First-principles data

At the PET-OMat-S (machine-learned potential) level, Hg2SSe [P3m1] shows a second-order elastic constant C44 of 13.49 GPa, a VRH Poisson's ratio of 0.343, an aggregate compressional wave velocity VP of 2.965 km/s, a polycrystalline transverse sound velocity of 1.449 km/s and a Debye temperature (elastic) of 157.9 K.